Task: estimate the PBEsol ΔSCF on r2SCAN+rVV10 geometries result for a C atom (in C2H4; bonded to 2 H and C, and to Si of the surface; one of 2 alike) of reacted C2H4 (inserted into a surface Si-Si bond) on Si(100)-(2×1):H,OH with one of each on every dimer and all OH along the same edge of the row (coverage 0.85 per nm²) (remark: not checked against measurements; other products may be lower).
Answer: C 1s binding energy shift relative to C bonded to 2 H and C in gas-phase C2H4 -2.31 eV

Task: estimate the LAK on r2SCAN geometries result for an O atom (bonded to 1 In, 1 Ga and 1 Zn; 3.44 Å from the defect) at an O vacancy (charge +2; the missing O was bonded to 2 In and 2 Zn; nearest metals Zn at 2.2 Å, In at 2.3 Å, In at 2.4 Å, Zn at 2.5 Å and Zn at 3.4 Å) in amorphous InGaZnO4 (remark: such values missed their lab check; a learned potential made the glass).
Answer: ¹⁷O QCC (C_Q) 5.11 MHz

Q: What does transition-state theory on ωB97M-V//r2SCAN+rVV10 give for the reaction [C2H3O2]* + Ru(dmpd)2 → dmpd* + [C2H3O2]Ru(dmpd) (Ru(dmpd)2 = bis(2,4-dimethylpentadienyl)ruthenium) at a full inhibitor layer of acetic acid (bound by AcOH + OH* → C2H3O2* + H2O; 0.7 per nm²) on methylated amorphous SiO2 with 2.8 Si-CH3/nm² and 1.4 OH/nm² (model of SiOCH) (1.45 nm² cell, gas at 10 Pa) (remark: not checked against measurements; a higher saddle may lie on the way; a spectator ligand has slipped on or left its metal; from a constrained structure, not a true saddle; one patch of a glass that a learned potential made; the by-product is still bonded; the slab may have a lower form; with estimated vibrations)?
A: The log10 of net reaction events per site per second at 150 °C, disregarding competing reactions is -39.2, the log10 of net reaction events per site per second at 250 °C, disregarding competing reactions is -31.8 and the log10 of net reaction events per site per second at 350 °C, disregarding competing reactions is -26.8.

Q: What does r2SCAN+rVV10 give for the reaction AlCl3(CO)2* + 3 H* (on O) → Al vacancy holding 3 H + AlCl3(CO)2(g) at a top Al atom (originally bonded to 3 O) on Al2O3(0001) (α phase, bare surface) (1.37 nm² cell) (remark: not checked against measurements; a state may be metastable; the last uptake includes an O atom's return to its site)?
A: The ΔE_des of the etch product is 2.51 eV.